DFT results

1. BeSi4C4 (No. 160): r2SCAN meta-GGA ΔHf -0.1 eV atom⁻¹
2. K5Ni2O4F (I4/mmm): r2SCAN+U ΔHf -1.6 eV atom⁻¹
3. strontium nickel titanium oxide Sr18NiTi8O36 (No. 12): r2SCAN meta-GGA ΔHf -3.2 eV atom⁻¹
4. CuMg3O4 (I4/mmm): r2SCAN+U+rVV10 ΔHf -2.5 eV atom⁻¹
5. lanthanum aluminum silicide LaAl3Si4 (No. 115): r2SCAN meta-GGA ΔHf 0.0 eV atom⁻¹
6. cesium yttrium oxide CsYO2 (No. 166): r2SCAN+rVV10 ΔHf -3.0 eV atom⁻¹
7. calcium yttrium telluride CaYTe2 (No. 123): r2SCAN meta-GGA ΔHf -1.7 eV atom⁻¹
8. rhenium carbide Re2C (No. 160): vdW-DF-cx ΔHf 0.0 eV atom⁻¹